When Na3Cu3P2Se2S6 (space group P1) is calculated with DFT-r2SCAN, the ΔH_mix relative to Na3Cu3P2S8 (P1) and Na3Cu3P2Se8 (P1) is 1.555 meV per atom.